Compound & System & Method & Remark & Infrared intensity (per cell, field normal to the surface) [km/mol] \\
\hline
Si(110) surface with all other sites capped by H & band of the umbrella of SiH3 bonded to Si (one mode per cell) at the reacting site after the step Si2H6(g) → Si2H5* + H* (at two bonded surface atoms (bare Si and bare Si)), cell covering 1.3 square nanometres & GGA-PBEsol & not checked against measurements; the product may have lower forms & 29 \\
amorphous SiO2 with 4.1 OH per nm² & band of the torsion of OH bonded to Si (the higher in wavenumber of 2 such; one mode per cell) at the reacting site after the step O-H* + HfCl4 → O-HfCl3* + HCl, 1.5 nm² cell & r2SCAN+rVV10 & not checked against measurements; one small patch, and a learned potential made the glass; the product may have lower forms; less sure, as it couples to atoms that were held & 18 \\